First-principles data

formula  symmetry  case  method  result
Lu2Si2O7  C2/m  O 1s core level  HSE06  binding energy relative to the valence band maximum 527.14 eV
calcium aluminum oxide (CaAl2O4)  P21/m, No. 11  2p core orbital of calcium, reference: calcium, in space group 225  r2SCAN  binding energy relative to the valence band maximum 344.17 eV; XPS binding energy shift -2.03 eV; core-level binding energy shift due to initial-state effects -4.82 eV; final-state screening contribution to the chemical shift 2.79 eV
β-Zn2V2O7  C2/m  V 2p core level, reference: vanadium, in space group 229  r2SCAN  binding energy relative to the valence band maximum 514.59 eV; XPS binding energy shift 2.49 eV; core-level binding energy shift due to initial-state effects 0.83 eV; final-state screening contribution to the chemical shift 1.66 eV
m-LaNbO4  -  3d5/2 core orbital of lanthanum  HSE06  binding energy relative to the valence band maximum 827.07 eV
Ga2GeO5  Pnnm, No. 58  1s core orbital of oxygen, reference: IrO2, in space group 136  r2SCAN  binding energy relative to the valence band maximum 528.88 eV; XPS binding energy shift -1.12 eV; core-level binding energy shift due to initial-state effects -3.21 eV; final-state screening contribution to the chemical shift 2.09 eV
Mg2CdSe3  Cc  Cd 3d5/2 core level  HSE06  binding energy relative to the valence band maximum 401.39 eV
Ni2GeO4  Fd-3m  Ge 3d core level, reference: germanium, in space group 227  r2SCAN  binding energy relative to the valence band maximum 29.77 eV; XPS binding energy shift 0.41 eV; core-level binding energy shift due to initial-state effects -0.39 eV; final-state screening contribution to the chemical shift 0.81 eV
Zn3Se2S  Cc, No. 9  3d5/2 core orbital of selenium  HSE06  binding energy relative to the valence band maximum 52.47 eV
rhombohedral B4C  -  1s core orbital of carbon, reference: graphite, in space group 194  r2SCAN  binding energy relative to the valence band maximum 283.87 eV; XPS binding energy shift -0.53 eV; core-level binding energy shift due to initial-state effects -0.43 eV; final-state screening contribution to the chemical shift -0.10 eV
MnPS3  C2/m, No. 12  2p3/2 core orbital of manganese  HSE06  binding energy relative to the valence band maximum 638.15 eV
strontium oxide (SrO2)  Pnma, No. 62  3d5/2 core orbital of strontium  HSE06  binding energy relative to the valence band maximum 130.35 eV
chalcopyrite In0.5Ga0.5P  I-42d, No. 122  2p3/2 core orbital of phosphorus  HSE06  binding energy relative to the valence band maximum 127.84 eV
luzonite-type In3GaAs4  P-43m  In 3d core level, reference: indium, in space group 139  r2SCAN  binding energy relative to the valence band maximum 443.90 eV; XPS binding energy shift 0.00 eV; core-level binding energy shift due to initial-state effects -0.49 eV; final-state screening contribution to the chemical shift 0.50 eV
vanadium molybdenum oxide (VMoO5)  P4/n, No. 85  3d core orbital of molybdenum, reference: molybdenum, in space group 229  r2SCAN  binding energy relative to the valence band maximum 231.05 eV; XPS binding energy shift 3.15 eV; core-level binding energy shift due to initial-state effects 1.84 eV; final-state screening contribution to the chemical shift 1.31 eV
ordered Hf0.75Zr0.25O2  I-42m, No. 121  1s core orbital of oxygen, reference: IrO2, in space group 136  r2SCAN  binding energy relative to the valence band maximum 527.74 eV; XPS binding energy shift -2.26 eV; core-level binding energy shift due to initial-state effects -3.85 eV; final-state screening contribution to the chemical shift 1.59 eV
yttrium scandium oxide (Y3ScO6)  R-3, No. 148  1s core orbital of oxygen, reference: IrO2, in space group 136  r2SCAN  binding energy relative to the valence band maximum 527.42 eV; XPS binding energy shift -2.58 eV; core-level binding energy shift due to initial-state effects -4.26 eV; final-state screening contribution to the chemical shift 1.68 eV